{"formula": "MgCdZn2Te4", "sg": "R3m, no. 160", "xc": "DSH", "calculated VBM–CBM gap [eV]": 2.3}
{"formula": "Nb3B2", "sg": "P4/mbm, no. 127", "case": "at the lattice parameters of V3B2", "xc": "SOGGA", "calculated VBM–CBM gap [eV]": 0.0}
{"formula": "La3AlO", "sg": "Pm-3m, no. 221", "case": "+1.12% shear deformation between [110] and [001]", "xc": "r2SCAN+D3(BJ)", "calculated VBM–CBM gap [eV]": 0.0}
{"formula": "BaPdZnIn", "sg": "R3m, no. 160", "xc": "HSE06", "calculated VBM–CBM gap [eV]": 0.0}
{"formula": "In7N3As3Sb", "sg": "Imm2, no. 44", "xc": "PBEsol", "calculated VBM–CBM gap [eV]": 0.0}
{"formula": "Ag2CdGeTe3Se", "sg": "Cm, no. 8", "xc": "HSE06", "calculated VBM–CBM gap [eV]": 0.6}
{"formula": "Sc2Se3", "sg": "Immm", "case": "-0.5% uniaxial strain along [010]", "xc": "LAK", "calculated VBM–CBM gap [eV]": 1.3, "experiment": "unstrained Sc2Se3 (Fddd): band gap 2.13 eV"}
{"formula": "Co2Zn2Ge", "sg": "P-3m1", "case": "-2.4% uniaxial strain along [11-20]", "xc": "r²SCAN", "calculated VBM–CBM gap [eV]": 0.0}
{"formula": "Mg2ZnHg3Se3Te3", "sg": "Cm, no. 8", "xc": "rSCAN", "calculated VBM–CBM gap [eV]": 0.4}
{"formula": "ZnCd3SSe2Te", "sg": "P1, no. 1", "xc": "TPSSh", "calculated VBM–CBM gap [eV]": 1.5}
{"formula": "In2S2Te", "sg": "Cc, no. 9", "xc": "HSE06", "calculated VBM–CBM gap [eV]": 2.1}
{"formula": "In2GaP2As", "sg": "Cm, no. 8", "case": "at the lattice parameters of In2GaP2Sb", "xc": "HSE06", "calculated VBM–CBM gap [eV]": 0.7}
{"formula": "InGaB2N4", "sg": "I-42m, no. 121", "case": "(110)-plane biaxial strain: -0.8%", "xc": "r2SCAN+rVV10", "calculated VBM–CBM gap [eV]": 2.4}
{"formula": "InBP2", "sg": "R3m, no. 160", "case": "-1.2% strain applied along the [1-100] axis", "xc": "rMS-RPBEl", "remark": "doubtful: the gap is so narrow that the bands may be crossed or inverted", "calculated VBM–CBM gap [eV]": 0.1}
{"formula": "hexagonal InGaO3", "sg": "P63/mmc", "case": "+1.6% biaxial strain in the (11-20) plane, other dimensions held", "xc": "CAM-B3LYP", "calculated VBM–CBM gap [eV]": 6.0, "experiment": "unstrained InGaO3 (β-Ga2O3 type, C2/m): band gap 3.3 eV (approximate)"}
{"formula": "ScMo5", "sg": "Cmmm, no. 65", "xc": "PBEsol", "calculated VBM–CBM gap [eV]": 0.0}
{"formula": "YSeO", "sg": "Cmce, no. 64", "xc": "HSE06", "calculated VBM–CBM gap [eV]": 0.9}
{"formula": "Mg6SnO8", "sg": "Fm-3m", "xc": "HSE06", "calculated VBM–CBM gap [eV]": 5.6}
{"formula": "K3P", "sg": "P63/mmc, no. 194", "xc": "PBEsol", "calculated VBM–CBM gap [eV]": 0.3}
{"formula": "Ba2Au4ZnGaIn2", "sg": "C222", "case": "+2% biaxial strain in the (001) plane", "xc": "optB88-vdW", "calculated VBM–CBM gap [eV]": 0.0}
{"formula": "rock-salt CaO", "sg": "Fm-3m", "case": "+1.6% biaxial strain in the (111) plane, other dimensions held", "xc": "PBEsol", "calculated VBM–CBM gap [eV]": 3.5, "experiment": "unstrained CaO (rocksalt, Fm-3m): band gap 6.9 eV"}
{"formula": "ScGeSbTe4", "sg": "R3m", "case": "-1.5% biaxial strain in the (0001) plane", "xc": "optB86b-vdW", "calculated VBM–CBM gap [eV]": 0.0}
{"formula": "MoCoAl5", "sg": "P4/mmm, no. 123", "xc": "r2SCAN+SOC", "calculated VBM–CBM gap [eV]": 0.0}
{"formula": "GaPGeS", "sg": "P3m1, no. 156", "xc": "rVV10", "calculated VBM–CBM gap [eV]": 0.6}
{"formula": "VTi3C4", "sg": "I4/mmm, no. 139", "xc": "HSE06", "calculated VBM–CBM gap [eV]": 0.0}
{"formula": "NaHBrI", "sg": "Pm", "xc": "MVS", "calculated VBM–CBM gap [eV]": 4.8}
{"formula": "HfNbCN", "sg": "I41md, no. 109", "xc": "HISS", "calculated VBM–CBM gap [eV]": 0.0}
{"formula": "SrBiBO4", "sg": "C2/m", "xc": "HSE06", "calculated VBM–CBM gap [eV]": 4.3}
{"formula": "ZrNi2Ag3", "sg": "P6/mmm, no. 191", "xc": "r2SCAN+rVV10", "calculated VBM–CBM gap [eV]": 0.0}
{"formula": "InSbTeO6", "sg": "P312", "xc": "PBEsol", "remark": "doubtful: two programs disagree under PBEsol", "calculated VBM–CBM gap [eV]": 0.2}
{"formula": "Ti3CN2", "sg": "P-3m1, no. 164", "xc": "HISS+SOC", "calculated VBM–CBM gap [eV]": 0.0}
{"formula": "Sc2SnSe", "sg": "R-3m, no. 166", "case": "at the lattice parameters of Sc2GeSe", "xc": "HSE12", "calculated VBM–CBM gap [eV]": 0.0}